At the r²SCAN level, the 10 non-hydroxyl O atoms (those within 4 Å of the defect) at interstitial H (charge -1; as a hydroxyl; nearest metals Zn at 2.5 Å, In at 2.7 Å, Zn at 2.7 Å, Zn at 2.8 Å and In at 3.1 Å) in amorphous indium gallium zinc oxide with an atomic ratio of In:Ga:Zn = 2:1:3 (remark: not checked against measurements; a learned potential made the glass; metals trap two of the electrons, and in HSE06 such forms are almost never as stable as charge +1; includes a lasting rearrangement of the glass; without the cell's charged background, about 0.2 eV higher per unit of positive charge) shows a mean O 1s binding energy shift in the initial-state approximation, relative to the same atoms without the defect of -0.05 eV.

According to LAK on r2SCAN geometries, an O atom (bonded to 3 In at 2.10 to 2.18 Å) in amorphous indium gallium zinc oxide with an atomic ratio of In:Ga:Zn = 10:1:1 (defect-free, quenched sample 6) (remark: such values missed their lab check; a learned potential made the glass) has a ¹⁷O quadrupolar coupling constant C_Q of 2.26 MHz.

According to HSE06 ΔSCF on r2SCAN geometries, a Ga atom (with a share of the trapped electrons; neighbours O at 1.90, 1.93 and 2.04 Å; nearest metal Ga at 2.51 Å; 2.11 Å from the defect) at an O vacancy holding one H (charge -1; as H on metal; the missing O was bonded to 3 Ga; nearest metals Ga at 1.6 Å, Ga at 2.1 Å, Ga at 2.2 Å, Zn at 3.2 Å and Ga at 3.6 Å) in amorphous Ga-Zn oxide (Ga:Zn = 5:1) (remark: not checked against measurements; a learned potential made the glass; metals trap two of the electrons; without the cell's charged background, about 0.2 eV higher per unit of positive charge) has a gallium 2p core-level binding energy minus its mean value in the film without defects of -0.24 eV.

According to GGA-PBEsol, nickel monoaluminide (NiAl) (#221) (under a constant hydrostatic tension of 2 GPa, in tension along [100], other stresses relaxed, stress and strain counted from the hydrostatic state) (remark: not checked against measurements; in r2SCAN an instability sets in before the peak) has an ideal tensile strength (first maximum of the true stress) of 40.2 GPa and an engineering strain at the peak of the tensile stress–strain curve of 57.5 %.

According to r2SCAN on r2SCAN+rVV10 geometries, a C atom (in C2H3O2; bonded to 3 H and C) of reacted acetic acid (split into C2H3O2 (on Si) and H (on N)) on amorphous Si$_{3}$N$_{4}$ terminated with 4.3 F and 4.3 NH per nm² (coverage 0.86 per nm²) (remark: one small patch, and a learned potential made the glass; the surface is metastable, as it has a lower form; other products may be lower) has a Bader charge on C in the ground state of 0.05 e, a Bader charge of C with the core hole (hole charge included) of -1.08 e and a gain in QTAIM electron population of the adsorbate due to the core hole (exaggerates the charge transfer) of 0.10.

According to BEEF-vdW on rev-vdW-DF2 geometries, an ordered monolayer of the thiol C18H38S (R-SH → RS* + ½ H2, R = octadecyl) on clean Al(111) single-crystal surface (3.63 molecules per nm², 1 per cell) (remark: not checked against measurements; a thicker slab binds a little more weakly) has a ΔE$_{rxn}$ per molecule (vs uncoated surface + gas, negative if favourable) of -2.35 eV.

At the r²SCAN level, interstitial H in the near-interface region of the Al$_{2}$SiO$_{5}$/GaN(0001) system (2.5 Å into the amorphous Al2SiO5 from interface 1, the Ga face, (0001), of GaN against Al2SiO5, bonded to 1 O at charge +1, bonded to 1 Al + 1 Si at charge -1) (remark: one site in one model; shallow levels aren't counted) shows a charge state stable throughout the band gap of GaN of 1 e.

At the DD-PBE0 on HSE06 geometries level, the complex formed by substitutional B on the Al site and substitutional B on the Al site (B$_\text{Al}$–B$_\text{Al}$) in aluminum nitride (AlN) (charge +1, spin 1/2, about C1 symmetry, nucleus: Al with 4 N at 1.87 to 1.94 Å, 1.94 Å from the atom with the most spin) shows an e²qQ/h of ²⁷Al of 5.52 MHz and a net unpaired spin inside the atomic Voronoi polyhedron of 0.000 electrons.

At the rev-vdW-DF2 level, antimony atom replacing selenium in a free-standing 1T-SnSe$_{2}$ monolayer (remark: depends on the cell's size; not checked against measurements) shows an E$_{f}$^0 referenced to solid antimony and solid selenium of 0.87 eV.

According to r2SCAN+rVV10, TaCl$_{5}$ on clean Ta-terminated θ-TaN(0001) (coverage 1.12 per nm², reacted: split into TaCl3 (on Ta) and 2 × Cl (on Ta), 2 Ta-Cl bonds opened) (remark: this method missed its lab check; the surface is metastable, as it has a lower form; other products may be lower) has an adsorption energy of the reacted state relative to the gas-phase molecule (negative if exothermic) of -7.41 eV.

At the ωB97M-V/SMD//B3LYP-D4 with 12 explicit outer waters plus a DLPNO-CCSD(T) correction found without them level, the binding of neutral C$_{3}$H$_{7}$NO$_{3}$ to [Hf(OH)$_{4}$(H$_{2}$O)$_{2}$] in water yielding [Hf(C$_{3}$H$_{6}$NO$_{3}$)(OH)$_{3}$(H$_{2}$O)] and 2 H$_{2}$O (ligand, in any protonation state: L-serinate) (remark: not checked against measurements, and ωB97M-V/SMD's mean absolute error on binding constants is 2.5 log units) shows a base-10 logarithm of the equilibrium constant at 25 °C of 5.1.

At the r2SCAN ΔSCF on r2SCAN+rVV10 geometries level, a Si atom (bonded to 2 F, and to 3 Cu of the surface) of intact adsorbed SiF2 on uncovered (111) face of copper (coverage 1.14 per nm²) (remark: not checked against measurements) shows a Si 2p3/2 BE shift from Si with 2 bonded F neighbors in SiF$_{2}$ vapor (WF of the adsorbate-free surface added) of -4.48 eV, an initial-state Si 2p3/2 binding energy shift (vs. Si bound to 2 F in gaseous SiF$_{2}$, work function of the adsorbate-free surface added) of 0.31 eV and a final-state (FS) term of the Si 2p3/2 CLS (ref. Si bound to 2 F in SiF$_{2}$ gas, adsorbate-free surface WF added) of -4.79 eV.

According to r²SCAN, substitutional Ta on the vanadium site (Ta$_\text{V}$) in vanadium nitride (VN) (#187) has a Ta Bader charge of 1.94 e, a local magnetic moment on Ta of 0 Bohr magnetons, a relaxation volume of 5.3 Å³, a nearest Ta–N separation of 2.10 Å and a nearest Ta–V separation of 2.67 Å.

At the r²SCAN level, a freestanding NW (wire axis ∥ [2-1-10], D = 0.97 nm) of rhenium (Re) (#194) (14 atoms per repeat) shows a density of states at the Fermi level of 0.832 states/(eV atom).

According to rev-vdW-DF2//r2SCAN+rVV10, the reaction Ti(OiPr)4 → Ti(OiPr)3* + OiPr* (dissociative adsorption) on TiN(100) surface, no adsorbates or surface termination groups (1.16 nm² cell) (remark: not checked against measurements; a structure isn't fully relaxed) has a product energy referenced to the separated reactants of -2.64 eV.

According to HSE06, C on Si's site near the interface of nitrided SiO2 on the polar faces of 4H-SiC (0.7 Å into the 4H-SiC from interface 1, the Si face, (0001), of 4H-SiC against nitrided SiO2, at a site bonded to 3 C + 1 N) (remark: one site in one model) has a total spin magnetization in charge state +2 of 0.00 Bohr magnetons, a shortest bond distance from the C atom, to a neighbouring N, charge state +2 of 1.356 Å and an IAO charge of the C atom, charge state +2 of 0.26 e.